We ran PBE+D3(BJ) on ordered GaTe0.75S0.25 (space group No. 156) and found that its a-axis lattice constant is 3.973 Å, its unit-cell edge length c is 16.27 Å, its calculated density is 5.178 g cm⁻³, its mean NN distance is 2.522 Å and its average bond length from S to its 3 closest atoms is 2.461 Å.

When MgMn6Al2GaAs3 (space group No. 187) is calculated with PET-OMat-S (machine-learned potential), the Hill shear modulus is 70.29 GPa, the VRH Young's modulus is 174.4 GPa, the C11 is 243.5 GPa, the C12 is 91.28 GPa, the C13 is 32.01 GPa and the C33 is 222.2 GPa.

When a (11-20) slab of ordered Ga0.5Al0.5BN2 (space group No. 156) (thickness t = 4.3 Å) is calculated with DFT-PBEsol, the E_vac − E_VBM is 5.02 eV.

When a (1 0 0) slab of molybdenum digermanide (space group No. 62) (thickness t = 12.6 Å) is calculated with DFT-PBE, the density of states N(E) averaged over approximately E_F ± 0.2 eV is 0.478 states/eV per atom.

We ran DFT-PBEsol on the (001) surface of ScAlO3 perovskite (space group Pnma) (7.4 Å film) and found that its specific surface energy is 1.79 J/m2.

We ran DFT-PBE on a (1 0 0) slab of D022 tantalum trialuminide (thickness t = 9.7 Å) and found that its density of states N(E) averaged over approximately E_F ± 0.2 eV is 0.445 states/eV per atom.

We ran DFT (LDA) on ZrTi2N3 (space group C2/c) and found that its V/N is 10.1 Å^3/atom.

We ran MACE-MPA-0 (machine-learned potential) on ordered NaMgSb0.25P0.75 (space group No. 8) and found that its compression modulus is 26 GPa.

When cubic BiAlO3 is calculated with DFT (r2SCAN), the a-axis lattice constant is 3.757 Å, the calculated density is 8.891 g cm⁻³, the mean NN distance is 2.034 Å and the average bond length from Bi to its 12 closest atoms is 2.657 Å. As measured, BiAlO3 (perovskite, R3c) has a density of 8.201 g/cm³ (from unit-cell volume).

We ran PBE+D3(BJ) on a nanosheet of ordered WS1.25Se0.75 (space group No. 8) (thickness 1 layer) and found that its cleavage energy E_cl is 0.57 J/m2.

When a (1 1 0) slab of ordered In0.5Al0.5N (space group No. 122) (thickness t = 6.6 Å) is calculated with HSE06@PBE, the E_vac − E_VBM is 6.07 eV.

When a nanosheet of ordered Sb2S1.5Se1.5 (space group No. 10) (2L) is calculated with PBE+D3, the E_vac − E_VBM is 5.29 eV.